DFT results

crystal & space group & system & theory & distance from Cr to its nearest atom (in the bulk) [Å] & Löwdin charge of Cr (in the bulk) [e] & Hirshfeld moment of Cr (in the bulk) [μB] \\
\hline
cubic Al & Fm$\bar{3}$m & substitutional Cr (Al site) at the 1/2⟨110⟩ dislocation of 60° character, Burgers vector b = 1/2⟨110⟩, ξ = ⟨110⟩, glide on (111), linear defect density of 1 per 8.5 Å & PBEsol & 2.74 & 0.46 & 0.68 \\